DFT results

TiIrSi (space group Pnma); DFT (PBEsol); longest distance from Si to its first shell of neighbours: 2.703 Å
Ge₃N₄ (trigermanium tetranitride) (space group I4̄3d); PBE0; calculated smallest direct gap: 3.724 eV
NbW₃S₄Se₄ (space group Pm), +1.5% [010] uniaxial strain, lateral dimensions fixed; PBE+D3(BJ); density of states within about 0.4 eV of the Fermi level: 0.249 states/eV per atom; energy relative to the unstrained cell: 2.552 meV/atom; uniaxial stress, positive in tension: 2.958 GPa
InAlN₂ (space group P3m1), -0.5% equibiaxial strain in (0001); DFT (PBEsol) (remark: doubtful); mean electronic relative permittivity: 6.361
Cs₄TlNbBr₁₂ (space group R3̄m); SevenNet-l3i5 (machine-learned potential); elastic constant C44: 3.01 GPa; Poisson's ratio (Hill average): 0.308; longitudinal speed of sound in a polycrystal: 1.692 km/s; transverse speed of sound in a polycrystal: 0.891 km/s; elastic Debye temperature: 85.88 K
Hg₆S₅Se (space group P4̄m2); Stillinger-Weber (force field) (remark: without LO-TO splitting); top optical phonon: 347 cm⁻¹
TiGe₂O₆ (space group C2), +3% [001] uniaxial strain, lateral dimensions fixed; DFT (PBEsol); mean distance to the nearest neighbour: 1.755 Å; shortest distance from Ge to its first shell of neighbours: 1.742 Å; longest distance from Ge to its first shell of neighbours: 1.762 Å
In₂Ge₂O₇ (indium digermanate) (space group Fd3̄m); GLLB-SC (remark: doubtful); hole mass (harmonic mean over directions): 1.901 m_e
InLuO₃ (space group P3m1); MACE-MPA-0 (machine-learned potential); shear modulus (Hill average): 29.23 GPa; Young's modulus (Hill average): 82.52 GPa; elastic constant C11: 256.1 GPa; elastic constant C12: 159.7 GPa; elastic constant C13: 113.8 GPa; elastic constant C33: 170.8 GPa
Zr₄S₅Se₃, 2D sheet; MS2; electron affinity: 5.24 eV
In₂SbAs (space group P4̄m2), P4̄m2 ordered phase, 67% dissimilar pairs; PBE0 (remark: doubtful: it includes the strain energy of another functional's geometry); energy relative to the P-4m2 order with 33% unlike pairs: 3.324 meV/atom
HgSbO₂ (space group R3̄m); rVV10 (remark: doubtful: it includes the strain energy of another functional's geometry); energy of formation: -0.79 eV per atom
GdCo₃Ga₉ (space group R32); PBE+U; volume: 16.3 Å³ per atom
SrSbSe₃ (space group R3̄); PET-OMAD-S+D3(BJ) (machine-learned potential); lowest optical phonon at the zone centre (negative if imaginary): 32.35 cm⁻¹
SnPb3S4 (space group Cmmm), at 2 GPa; DFT (PBEsol); lattice constant a: 8.208 Å; lattice constant b: 11.60 Å; lattice constant c: 4.102 Å; density: 7.385 g/cm³; mean distance to the nearest neighbour: 2.883 Å; shortest distance from S to its first shell of neighbours: 2.863 Å
Cu₂PdSn (space group P2₁/m), -0.5% equibiaxial strain in (001); PET-OMAD-S (machine-learned potential); energy relative to the unstrained cell: 0.324 meV/atom; mean in-plane stress, positive in tension: -0.703 GPa
BaSrZr2O6 (space group Pmm2), -2% uniaxial strain along [100]; HSE06@PBE; calculated band gap: 5.22 eV
CuWO₃ (space group Pm3̄m); DFT (PBEsol); energy of formation: -1.30 eV per atom
cubic CsPbBr3 (space group Pm-3m), -1% biaxial strain in the (111) plane; HSE06 hybrid DFT; calculated smallest direct gap: 2.282 eV
BiSbSeTe2 (space group P21/m), +2.4% biaxial strain in the (010) plane, other dimensions held; PBE+D3(BJ); energy relative to the unstrained cell: 8.138 meV/atom; mean in-plane stress, positive in tension: 1.582 GPa
LaAg₂In (space group Fm3̄m), (110) plane strained biaxially by +3%, remaining dimensions unchanged; DFT (PBEsol); density of states within about 0.2 eV of the Fermi level: 0.429 states/eV per atom; mean Fermi velocity: 5.865 10⁵ m/s; energy relative to the unstrained cell: 18.77 meV/atom; mean in-plane stress, positive in tension: 4.244 GPa
Sn₃GeO₄ (space group P2₁), -1% equibiaxial strain in (010); HSE06@PBE; calculated smallest direct gap: 2.185 eV
LaNiGa₂ (space group Cmmm), P = 12 GPa; DFT-LDA; density of states within about 0.2 eV of the Fermi level: 0.667 states/eV per atom
Mo₄Se₅S₃ (space group Cm), uniaxial [010] strain of +0.5%; DFT-LDA; hole mass (harmonic mean over directions): 0.883 m_e; energy relative to the unstrained cell: 0.281 meV/atom; uniaxial stress, positive in tension: 0.948 GPa